DFT results

At the HSE06 level, InAsSe (Pnma) shows a theoretical E_gap of 1.25 eV. According to r²SCAN, orthorhombic Zr3Se4 (#65) has a width of the spectral range with hyperbolic behavior of 0.00 eV, a C* value in CIELAB colour space of 28, a CIELAB lightness of 66, an a* (+ red, − green) of 18, a b* of 21 and a lowest plasma energy ħω_p over all polarisations of 4.06 eV. At the r²SCAN level, hexagonal YZr2B6 (#191) shows a D_calc of 5.72 g/cm^3, an E_compound − E_competing phases of -5 meV atom⁻¹, a cohesion energy of 6.78 eV atom⁻¹ and a DOS at E_F of 0.16 per eV per atom. At the r²SCAN level, cubic Na3PO4 (#218) shows a magnetic moment of 0.00 Bohr magnetons per atom. According to r²SCAN, a (210)-oriented surface of tetragonal PbHfO3 (#87) has a γ_surf of 0.39 J m⁻². According to r2SCAN+rVV10, ZnCo2Se4 (Fd-3m) (temperature: 300) has a κ_L along the highest-κ direction at 300 K (r2SCAN, BTE) of 15.23 W m-1 K-1, an isotope-pure κ_ph at T = 300 K, averaged over directions (BTE, r2SCAN) of 15.78 W m-1 K-1, a four-phonon contribution to the total scattering rate of heat-carrying phonons at 300 K (BTE, r2SCAN) of 4.0 %, a κ-weighted median phonon MFP (r2SCAN, BTE, 300 K) of 152.8 nm, a lattice thermal conductivity κ_a at 300 K from r2SCAN BTE calculations of 15.23 W m-1 K-1 and a κ_ph(300 K) parallel to b from the Peierls–Boltzmann equation at the r²SCAN level of 15.23 W m-1 K-1. At the r2SCAN+rVV10 level, orthorhombic ScHf3Zr2CuTe2 (#62) shows a formation energy from the elements of -0.47 eV atom⁻¹. According to r2SCAN+rVV10, SnTe2 (P-3m1) has a formation energy from the elements of -0.14 eV atom⁻¹. At the HSE06 level, monoclinic SmBiAl2Mo2O12 (#7) shows a lattice contribution to the a-axis thermal conductivity at 300 K (HSE06 + BTE) of 2.72 W m-1 K-1, a κ_lat along the b axis at 300 K from the phonon Boltzmann equation in HSE06 of 2.88 W m-1 K-1, a phonon thermal conductivity along c at 300 K from Boltzmann transport calculations with the HSE06 hybrid functional of 3.61 W m-1 K-1, a HSE06 BTE mean free path Λ_50 at 50% thermal conductivity accumulation at 300 K of 44.4 nm, a mean lattice contribution to the thermal conductivity at 300 K with all elements monoisotopic (Boltzmann equation, HSE06) of 3.09 W m-1 K-1 and a fraction of the scattering of heat-carrying phonons arising from four-phonon (4ph) processes in an HSE06 Boltzmann transport calculation at 300 K of 4.8 %. According to HSEsol, SiB4Se4 (I-4) has a theoretical minimum direct energy gap of 2.88 eV, a theoretical band gap including spin-orbit coupling of 1.85 eV, a D_calc of 4.77 g/cm^3 and an E_compound − E_competing phases of 227 meV atom⁻¹. According to r2SCANh, orthorhombic LiZnAlP2 (#24) has a high-frequency relative permittivity of 7.82, a frequency of the lowest-lying optic mode at the zone centre of 104 cm⁻¹ and a wavenumber of the highest vibrational mode at the Brillouin zone center with TO–LO splitting of 496 cm⁻¹. At the r²SCAN level, the (001) surface of Ca3Ag4I10 (P-1) shows a γ_surf of 0.02 J m⁻².